amorphous HfO2 surface with an OH density of 6.7 nm⁻², reaction SnCl4 → SnCl3* + Cl*, 1.19 nm² cell by r2SCAN+rVV10 (remark: one patch of a glass that a learned potential made) => Bader charge of the reacting Hf atom at the transition state 2.69 e, Bader charge of the reacting O atom at the transition state -1.28 e, Bader charge of the reacting Sn atom at the transition state 2.29 e, Bader charge of the reacting Cl atom at the transition state -0.75 e